Task: estimate the hybrid DFT (HSE06) result for a V_{W}× center (8-fold site) in monoclinic As₆MoTaW₂ (No. 8) (30 atoms per supercell).
Answer: average DOS within approximately ±0.4 eV of the Fermi level 0.318 states/eV per atom